gas-phase dissociative electron attachment e⁻ + AlCl2(Me-amd) → AlCl2⁻ + Me-amd, Me-amd: N,N'-dimethylacetamidinato by PBE0-D3(BJ)//ωB97X-D3(BJ) (remark: not checked against measurements) → thermochemical threshold energy at 0 K 2.92 eV
gas-phase dissociative ionization e⁻ + GeMe3(OAc) → GeMe2(OAc)⁺ + CH3 + 2 e⁻ by r2SCAN-D4//ωB97X-D3(BJ) (remark: not checked against measurements) → thermochemical threshold energy at 0 K 8.92 eV
gas-phase dissociative ionization e⁻ + Mg(NH2)(NEtMe) → Mg(NH2)⁺ + NEtMe + 2 e⁻ by ωB97M-V//ωB97X-D3(BJ) (remark: not checked against measurements) → thermochemical threshold energy at 0 K 10.00 eV
gas-phase dissociative ionization e⁻ + AlH(NEtMe) → Al(NEtMe) + H⁺ + 2 e⁻ by B2GP-PLYP-D3(BJ)//ωB97X-D3(BJ) (remark: not checked against measurements) → thermochemical threshold energy at 0 K 15.31 eV
gas-phase dissociative ionization e⁻ + TeCl(NMe2) → TeCl + NMe2⁺ + 2 e⁻ by CCSD(T)//ωB97X-D3(BJ) (remark: not checked against measurements; a ground state's spin is unsure; the ion is taken intact, though it has a lower isomer) → thermochemical threshold energy at 0 K 10.97 eV
gas-phase dissociative electron attachment e⁻ + MeNO2 → NO2⁻ + CH3, parent molecule: nitromethane by r2SCAN-D4//ωB97X-D3(BJ) (remark: not checked against measurements) → thermochemical threshold energy at 0 K 0.31 eV
the gas-phase dissociative electron attachment e⁻ + Hthd → thd + H⁻, parent molecule: 2,2,6,6-tetramethyl-3,5-heptanedione (enol), thd: the neutral radical of the 2,2,6,6-tetramethyl-3,5-heptanedionato ligand by ωB97M-V//ωB97X-D3(BJ) (remark: not checked against measurements) → thermochemical threshold energy at 0 K 3.40 eV
gas-phase dissociative electron attachment e⁻ + Ti(OMe)3(SMe) → Ti(OMe)3⁻ + SMe by ωB97M-V//ωB97X-D3(BJ) (remark: not checked against measurements) → thermochemical threshold energy at 0 K 2.65 eV
gas-phase dissociative electron attachment e⁻ + ZnH(OMe) → ZnH⁻ + OCH3 by PBE0-D3(BJ)//ωB97X-D3(BJ) (remark: not checked against measurements) → thermochemical threshold energy at 0 K 2.70 eV
the gas-phase dissociative electron attachment e⁻ + RhCp(PF3) → Rh(PF3) + Cp⁻ by B2GP-PLYP-D3(BJ)//ωB97X-D3(BJ) (remark: not checked against measurements; a ground state's spin is unsure) → thermochemical threshold energy at 0 K 1.31 eV
gas-phase ion-pair formation e⁻ + SnH2Me2 → SnHMe2⁺ + H⁻ + e⁻ by CCSD(T)//ωB97X-D3(BJ) (remark: not checked against measurements) → thermochemical threshold energy at 0 K 9.25 eV
the gas-phase dissociative ionization e⁻ + Bi(OH)2 → Bi(OH) + OH⁺ + 2 e⁻ by CCSD(T)//ωB97X-D3(BJ) (remark: not checked against measurements) → thermochemical threshold energy at 0 K 15.63 eV
gas-phase dissociative ionization e⁻ + SiMe2(OSiMe3) → SiMe(OSiMe3) + CH3⁺ + 2 e⁻ by r2SCAN-D4//ωB97X-D3(BJ) (remark: not checked against measurements) → thermochemical threshold energy at 0 K 12.57 eV
CH2CFCH2⁻ + H fragmentation pathway of electron attachment to an isolated CH3CF=CH2 molecule, parent molecule: 2-fluoropropene by CCSD(T)//ωB97X-D3(BJ) (remark: not checked against measurements) → thermochemical threshold energy at 0 K 2.95 eV
dissociative attachment process e + NiOF → F⁻ + NiO in the gas phase by B2GP-PLYP-D3(BJ)//ωB97X-D3(BJ) (remark: not checked against measurements; the double hybrid and the other functionals disagree; spin-contaminated) → thermochemical threshold energy at 0 K 2.24 eV
gas-phase ion-pair formation e⁻ + Ga(NMe2)3 → Ga(NMe2)2⁺ + NMe2⁻ + e⁻ by r2SCAN-D4//ωB97X-D3(BJ) (remark: not checked against measurements) → thermochemical threshold energy at 0 K 8.77 eV
fragmentation of gaseous CH3CHF2 into CHF2 and CH3⁻ upon electron capture, parent molecule: 1,1-difluoroethane by PBE0-D3(BJ)//ωB97X-D3(BJ) (remark: not checked against measurements) → thermochemical threshold energy at 0 K 4.05 eV
the gas-phase dissociative ionization e⁻ + Al(SiMe3)Cl2 → AlCl2⁺ + SiMe3 + 2 e⁻ by r2SCAN-D4//ωB97X-D3(BJ) (remark: not checked against measurements) → thermochemical threshold energy at 0 K 10.80 eV
dissociative attachment process e + NbOBr3 → Br⁻ + NbOBr2 in the gas phase by ωB97M-V//ωB97X-D3(BJ) (remark: not checked against measurements) → thermochemical threshold energy at 0 K 0.39 eV
the gas-phase dissociative electron attachment e⁻ + VCl4 → VCl3 + Cl⁻ by CCSD(T)//ωB97X-D3(BJ) (remark: not checked against measurements; some of this molecule's thresholds have a large triples correction) → thermochemical threshold energy at 0 K -0.33 eV
gas-phase dissociative ionization e⁻ + MoCl3(OtBu) → MoCl2(OtBu) + Cl⁺ + 2 e⁻ by r2SCAN-D4//ωB97X-D3(BJ) (remark: not checked against measurements) → thermochemical threshold energy at 0 K 16.66 eV
electron-induced dipolar dissociation of gaseous GaCl2(OCH2CF3) into Cl⁻ and rearranged GaCl(OCH2CF3)⁺ by PBE0-D3(BJ)//ωB97X-D3(BJ) (remark: not checked against measurements) → thermochemical threshold energy at 0 K 8.24 eV
the gas-phase dissociative ionization e⁻ + HfCpH2 → HfCpH + H⁺ + 2 e⁻ by PBE0-D3(BJ)//ωB97X-D3(BJ) (remark: not checked against measurements; a ground state's spin is unsure; a structure keeps a stray imaginary mode) → thermochemical threshold energy at 0 K 16.69 eV
gas-phase ion-pair formation e⁻ + C2F5CH=CH2 → C2F5⁻ + C2H3⁺ + e⁻, parent molecule: 3,3,4,4,4-pentafluoro-1-butene by r2SCAN-D4//ωB97X-D3(BJ) (remark: not checked against measurements) → thermochemical threshold energy at 0 K 11.29 eV
gas-phase dissociative electron attachment e⁻ + InMe(NHMe) → InMe + NHMe⁻ by B2GP-PLYP-D3(BJ)//ωB97X-D3(BJ) (remark: not checked against measurements) → thermochemical threshold energy at 0 K 0.94 eV
the gas-phase dissociative electron attachment e⁻ + ZrF(OH)3 → Zr(OH)3⁻ + F by r2SCAN-D4//ωB97X-D3(BJ) (remark: not checked against measurements) → thermochemical threshold energy at 0 K 6.48 eV
the gas-phase dissociative electron attachment e⁻ + GaCl2(OiPr) → GaCl(OiPr) + Cl⁻ by ωB97M-V//ωB97X-D3(BJ) (remark: not checked against measurements) → thermochemical threshold energy at 0 K 0.62 eV
the gas-phase dissociative ionization e⁻ + Ga(AsH3) → Ga + AsH3⁺ + 2 e⁻ by B2GP-PLYP-D3(BJ)//ωB97X-D3(BJ) (remark: not checked against measurements) → thermochemical threshold energy at 0 K 9.86 eV
gas-phase ion-pair formation e⁻ + AsH2(OSiMe3) → AsH2⁻ + OSiMe3⁺ (rearranged) + e⁻ by B2GP-PLYP-D3(BJ)//ωB97X-D3(BJ) (remark: not checked against measurements) → thermochemical threshold energy at 0 K 8.27 eV
the gas-phase dissociative electron attachment e⁻ + AlHMeCl → AlMeCl⁻ + H by B2GP-PLYP-D3(BJ)//ωB97X-D3(BJ) (remark: not checked against measurements) → thermochemical threshold energy at 0 K 2.04 eV
gas-phase DEA reaction GeClI + e⁻ → GeI⁻ + Cl by B2GP-PLYP-D3(BJ)//ωB97X-D3(BJ) (remark: not checked against measurements) → thermochemical threshold energy at 0 K 2.48 eV
gas-phase ion-pair formation e⁻ + Cu(hfac)(vtms) → Cu(hfac)⁻ + SiMe3(vinyl)⁺ + e⁻, hfac: hexafluoroacetylacetonato, vtms: vinyltrimethylsilane by B2GP-PLYP-D3(BJ)//ωB97X-D3(BJ) (remark: not checked against measurements) → thermochemical threshold energy at 0 K 9.67 eV